Calculated properties

| formula | space group | method | static relative permittivity |
|---|---|---|---|
| Cs2NaAlP2 | Ibam | DFT (r2SCAN) | 10.3 |
| rhombohedral RbCl3 | R-3m, #166 | r2SCAN+rVV10 | 8.8 |
| Suzuki-type MgLi6Br8 | Fm-3m, #225 | DFT (r2SCAN) | 12.1 |
| monoclinic K2SeS4 | C2/m, #12 | r2SCAN+rVV10 | 35.4 |
| tetragonal ordered K0.5Li0.5F | I-42d, #122 | DFT (r2SCAN) | 6.9 |
| rhombohedral Pb3I2Cl4 | R-3m, #166 | r2SCAN+rVV10 | 19.8 |
| Pb2SnF6 | Pnma | r2SCAN+rVV10 | 32.2 |
| bismoclite (bismuthyl chloride) | P4/nmm, #129 | hybrid DFT (HSE06) | 56.7 |
| anti-Ruddlesden-Popper Ca4Sb2O | I4/mmm | r2SCAN+rVV10 | 21.9 |
| orthorhombic lithium tetrafluoroberyllate (Li2BeF4) | Cmcm, #63 | r2SCAN+rVV10 | 3.3 |
| chalcopyrite NaPN2 | I-42d, #122 | DFT (r2SCAN) | 9.3 |
| Ca3Al2Ge4O14 | P321 | DFT (r2SCAN) | 18.3 |
| KAg2P | P4/nmm | r2SCAN+rVV10 | 10.5 |
| orthorhombic TiCs2S3 | Cmcm, #63 | DFT (r2SCAN) | 10.8 |
| orthorhombic AuLiSe | Cmcm, #63 | r2SCAN+rVV10 | 11.2 |
| LuAlF6 | P312 | DFT (r2SCAN) | 6.4 |